DFT results

[Y(C$_3$H$_3$O$_4$)(H$_2$O)$_7$]²⁺(aq), square antiprismatic, singlet, ligand bound by 1 carboxyl O, protonated at carboxyl O; ligand, in any protonation state: malonate / ωB97M-V/SMD//B3LYP-D4 with no outer waters / intrinsic atomic orbital charge on Y 1.47 e / intrinsic atomic orbital charge on the malonate ligand -0.56 e / mean intrinsic atomic orbital charge per water ligand 0.16 e / intrinsic atomic orbital charge on the most positive H 0.435 e